Computed values

According to transition-state theory on PBEsol with r²SCAN+rVV10's prefactor, a single Ru adatom at a B step (with a triangular microfacet) of Cu(111) (remark: the same calculation in r2SCAN+rVV10 missed its lab check on barriers; the adatom is metastable, as it's lower once it enters or rearranges the surface; the prefactor is assumed, and may be tenfold off; only a scale, as the barrier is under 3 kT) has a Γex per path for step descent at 25 °C of 5.4e+11 s⁻¹, a Γex per path for step descent at 100 °C of 6.5e+11 s⁻¹, a Γex per path for step descent at 250 °C of 8e+11 s⁻¹ and a Γex per path for step descent at 400 °C of 9e+11 s⁻¹. According to transition-state theory on RPBE with PBEsol's prefactor, a single Ir adatom at a B-type step on Ir(111) with 50% Ni in the edge row, at every other site (remark: the same calculation in r2SCAN+rVV10 missed its lab check on barriers; the adatom is metastable, as it's lower once it enters or rearranges the surface; the added element's arrangement is assumed; the prefactor is assumed, and may be tenfold off) has a Γex per path for step descent at 25 °C of 69000 s⁻¹, a Γex per path for step descent at 100 °C of 2.3e+06 s⁻¹, a Γex per path for step descent at 250 °C of 1.3e+08 s⁻¹ and a Γex per path for step descent at 400 °C of 1.2e+09 s⁻¹.